Simulation summary

With PBEsol ΔSCF on r2SCAN+rVV10 geometries, we obtain for a surface In atom (bonded to 5 O, and to 2 O of the adsorbate; 1.5 Å below the adsorbate-free surface's top heavy atom) beside reacted hexafluoroacetylacetone (enol) (split into C5HF6O2 (on In) and H (on O)) on fluorinated (111) surface of cubic bixbyite In$_{2}$O$_{3}$ with 3.4 bridging F atoms per nm² (θ = 0.56 nm⁻²) (remark: its lab check passed, but had no case like this; its calibration, in a metal, may not carry over; other products may be lower) an In 3d5/2 core-level binding energy (CLBE, from the surface's pre-adsorption vacuum level, aligned to one measured peak) of 450.39 eV.

Calculations on an Er atom occupying a Bi lattice site (ErBi) in rhombohedral dibismuth tritelluride with DD-RSH-CAM yield an Er–Te nearest-neighbour bond length for charge 0 of 3.10 angstrom and an off-center displacement of Er (charge state 0) of 0.16 angstrom.

With rev-vdW-DF2, we obtain for Zr(MeCp)2(CH3) adsorbed on Al-terminated D023-ZrAl3(110) (remark: some starts fell apart, so it may be short-lived) a d(Zr_ads–Al_surf), shortest of 2.94 angstrom, a d(C_ads–Al_surf), shortest of 2.20 angstrom, a length of the longest Zr-C bond within the adsorbed species of 2.57 angstrom, a Zr-H bond length of the adsorbed species of 2.11 angstrom and a longest carbon-carbon bond length in the adsorbate of 1.50 angstrom.

With PBEsol (partly with r2SCAN force constants) + T-matrix and Boltzmann transport, we obtain for a Ga atom occupying a Zn lattice site (GaZn) in zinc telluride (charge state +1, free-carrier scattering neglected, defect concentration 1 × 10²⁰ cm⁻³) (remark: the same calculation in r2SCAN missed its lab check on dopants that give free carriers; the defect's scattering is probably a little low) a LTC at 300 K with the defect modelled solely by changes in interatomic force constants of 20.5 W/mK.